DFT results

crystal; symmetry; case; method; net spin on all the N atoms [electrons]; net spin on all the Si atoms [electrons]; net spin on all the Zn atoms [electrons]
beta-Si3N4; P63/m; Zn on Si's site, charge 0, spin 1, about Cs symmetry; DD-PBE0 on HSE06 geometries; 1.97; 0.00; 0.02